First-principles data

ordered Cd0.5Zn0.5SnO3 (space group R3, rhombohedral), -2.25% biaxial strain in the (10-10) plane, other dimensions held
functional: PBEsol
average nearest-neighbour interatomic distance: 2.035 Å
shortest Cd–neighbor distance in the first coordination shell: 2.161 Å
longest Cd–neighbour distance in the first coordination sphere: 2.452 Å

NbSb2 (space group C2/m), -3.6% biaxial strain in the (010) plane, other dimensions held
functional: r2SCAN
average nearest-neighbour interatomic distance: 2.790 Å
shortest Sb–neighbor distance in the first coordination shell: 2.714 Å
longest Sb–neighbour distance in the first coordination sphere: 2.987 Å

LiMnPO4 (space group Pnma), +3% uniaxial strain along [001], other dimensions held
functional: PBEsol
remark: not the ground state
average nearest-neighbour interatomic distance: 1.718 Å
shortest O–neighbor distance in the first coordination shell: 1.538 Å
longest O–neighbour distance in the first coordination sphere: 1.570 Å

Sb2AsPSe8, nanosheet
functional: r2SCAN
average nearest-neighbour interatomic distance: 2.318 Å
thickness d from the bottommost to the topmost atom: 4.419 Å
cell length a: 6.111 Å
cell length b: 8.989 Å
avg. 1NN shell distance (Se site): 2.278 Å

tantalum(V) oxide (space group Pmmn, orthorhombic), +1.5% biaxial strain in the (100) plane, other dimensions held
functional: PBE
average nearest-neighbour interatomic distance: 1.916 Å
shortest O–neighbor distance in the first coordination shell: 1.861 Å
longest O–neighbour distance in the first coordination sphere: 2.261 Å

In2GaP2As (space group P3m1, trigonal), on the lattice of In2GaP2Sb
functional: r2SCAN
average nearest-neighbour interatomic distance: 2.534 Å
⟨d_NN⟩ (As site, 4-fold coordination): 2.610 Å

Ta6AsP5 (space group P-62m, hexagonal), +3% uniaxial strain along [0001], other dimensions held
functional: PBEsol
average nearest-neighbour interatomic distance: 2.546 Å
shortest P–neighbor distance in the first coordination shell: 2.532 Å
longest P–neighbour distance in the first coordination sphere: 2.572 Å

MnNbP2 (space group P-3m1, trigonal), on the lattice of MnVP2
functional: PBEsol
average nearest-neighbour interatomic distance: 2.275 Å
⟨d_NN⟩ (Nb site, 6-fold coordination): 2.443 Å

PtNiSi2 (space group P4mm, tetragonal), +3% uniaxial strain along [100], other dimensions held
functional: r2SCAN
average nearest-neighbour interatomic distance: 2.355 Å
shortest Ni–neighbor distance in the first coordination shell: 2.309 Å
longest Ni–neighbour distance in the first coordination sphere: 2.864 Å

ordered Hf0.625Ti0.375N (space group C2/m, monoclinic), +5.4% shear strain between [010] and [001]
functional: PBEsol
average nearest-neighbour interatomic distance: 2.149 Å
shortest Ti–neighbor distance in the first coordination shell: 2.133 Å
longest Ti–neighbour distance in the first coordination sphere: 2.224 Å

β-tritin tetranitride (space group P63/m, hexagonal), +1.5% uniaxial strain along [11-20], other dimensions held
functional: PBE
average nearest-neighbour interatomic distance: 2.061 Å
shortest N–neighbor distance in the first coordination shell: 2.058 Å
longest N–neighbour distance in the first coordination sphere: 2.087 Å

TaMoS2Se2, nanosheet
functional: PBEsol
average nearest-neighbour interatomic distance: 2.462 Å
thickness d from the bottommost to the topmost atom: 3.342 Å
cell length a: 3.298 Å
cell length b: 5.704 Å
⟨d_NN⟩ (Ta site, 6-fold coordination): 2.520 Å

TiWO5 (space group Pmm2, orthorhombic), on the lattice of HfWO5
functional: PBE
average nearest-neighbour interatomic distance: 1.863 Å
⟨d_NN⟩ (Ti site, 5-fold coordination): 1.961 Å

CaMnCo10 (space group P6/mmm, hexagonal), on the lattice of CaTiCo10
functional: PBE
average nearest-neighbour interatomic distance: 2.465 Å
⟨d_NN⟩ (Mn site, 18-fold coordination): 2.985 Å

B2 NiMn (space group Pm-3m), -4.5% uniaxial strain along [111], other dimensions held
functional: PBEsol
average nearest-neighbour interatomic distance: 2.377 Å
shortest Ni–neighbor distance in the first coordination shell: 2.377 Å
longest Ni–neighbour distance in the first coordination sphere: 2.477 Å

tin(II) selenide, nanosheet, -0.75% biaxial strain in its plane
functional: PBE
average nearest-neighbour interatomic distance: 2.726 Å
thickness d from the bottommost to the topmost atom: 2.730 Å
shortest Se–neighbor distance in the first coordination shell: 2.726 Å
longest Se–neighbour distance in the first coordination sphere: 3.029 Å

tungstic oxide (space group Cmcm, orthorhombic), +2.4% biaxial strain in the (010) plane, other dimensions held
functional: PBE
average nearest-neighbour interatomic distance: 1.835 Å
shortest O–neighbor distance in the first coordination shell: 1.797 Å
longest O–neighbour distance in the first coordination sphere: 1.950 Å

Ca6GaN5 (space group P63/mcm, hexagonal), on the lattice of Sr6GaN5
functional: PBE
average nearest-neighbour interatomic distance: 2.321 Å
⟨d_NN⟩ (Ca site, 3-fold coordination): 2.531 Å

chalcopyrite silver gallium diselenide, +4.5% biaxial strain in the (001) plane, other dimensions held
functional: PBEsol
average nearest-neighbour interatomic distance: 2.547 Å
shortest Ag–neighbor distance in the first coordination shell: 2.702 Å
longest Ag–neighbour distance in the first coordination sphere: 2.702 Å

SnSeTe, nanosheet
functional: PBEsol
average nearest-neighbour interatomic distance: 2.853 Å
thickness d from the bottommost to the topmost atom: 4.013 Å
cell length a: 3.670 Å
⟨d_NN⟩ (Sn site, 6-fold coordination): 2.928 Å

Ti3Nb2C2N3 (space group Imm2, orthorhombic), -2.25% biaxial strain in the (001) plane, other dimensions held
functional: r2SCAN
average nearest-neighbour interatomic distance: 2.116 Å
shortest C–neighbor distance in the first coordination shell: 2.094 Å
longest C–neighbour distance in the first coordination sphere: 2.163 Å

SnGeSi4 (space group Imm2, orthorhombic), -2.25% biaxial strain in the (001) plane, other dimensions held
functional: PBEsol
average nearest-neighbour interatomic distance: 2.383 Å
shortest Sn–neighbor distance in the first coordination shell: 2.513 Å
longest Sn–neighbour distance in the first coordination sphere: 2.517 Å

AsSbSeTe2, nanosheet, +1.5% biaxial strain in its plane
functional: PBE
average nearest-neighbour interatomic distance: 2.918 Å
thickness d from the bottommost to the topmost atom: 6.773 Å
shortest Sb–neighbor distance in the first coordination shell: 2.988 Å
longest Sb–neighbour distance in the first coordination sphere: 3.012 Å

ordered Ta0.5Nb0.5N (space group P-62m, hexagonal), +1.5% shear strain between [1-100] and [0001]
functional: PBE
average nearest-neighbour interatomic distance: 2.222 Å
shortest N–neighbor distance in the first coordination shell: 2.221 Å
longest N–neighbour distance in the first coordination sphere: 2.253 Å

NiAgIn (space group P63/mmc, hexagonal), on the lattice of NiCuIn
functional: PBE
average nearest-neighbour interatomic distance: 2.573 Å
⟨d_NN⟩ (Ag site, 11-fold coordination): 2.731 Å

PtNi3Ge4 (space group Pm, monoclinic), +4.5% biaxial strain in the (001) plane, other dimensions held
functional: PBE
average nearest-neighbour interatomic distance: 2.439 Å
shortest Ge–neighbor distance in the first coordination shell: 2.389 Å
longest Ge–neighbour distance in the first coordination sphere: 3.042 Å

La2CoNiSe6 (space group R-3), +1.5% shear strain between [1-100] and [0001]
functional: PBE
average nearest-neighbour interatomic distance: 2.573 Å
shortest Ni–neighbor distance in the first coordination shell: 2.491 Å
longest Ni–neighbour distance in the first coordination sphere: 2.523 Å

NaYbSe2 (space group R-3m), -3% uniaxial strain along [1-100], other dimensions held
functional: PBE
average nearest-neighbour interatomic distance: 2.839 Å
shortest Yb–neighbor distance in the first coordination shell: 2.798 Å
longest Yb–neighbour distance in the first coordination sphere: 2.827 Å

La5Sn3 (space group P63/mcm), on the lattice of La5Pb3
functional: r2SCAN
average nearest-neighbour interatomic distance: 3.327 Å
⟨d_NN⟩ (Sn site, 11-fold coordination): 3.617 Å

ordered Sn0.2Si0.3Ge0.5 (space group R3m, rhombohedral), +6.75% shear strain between [010] and [001]
functional: PBEsol
average nearest-neighbour interatomic distance: 2.440 Å
shortest Ge–neighbor distance in the first coordination shell: 2.394 Å
longest Ge–neighbour distance in the first coordination sphere: 2.644 Å

ordered Ga2Se0.5Te2.5 (space group Cm, monoclinic), on the lattice of Sb4SeTe5
functional: rev-vdW-DF2
average nearest-neighbour interatomic distance: 2.710 Å
⟨d_NN⟩ (Ga site, 5-fold coordination): 2.880 Å

CdMnCl4, nanosheet, +1.2% biaxial strain in its plane
functional: PBEsol
average nearest-neighbour interatomic distance: 2.546 Å
thickness d from the bottommost to the topmost atom: 2.794 Å
shortest Mn–neighbor distance in the first coordination shell: 2.526 Å
longest Mn–neighbour distance in the first coordination sphere: 2.539 Å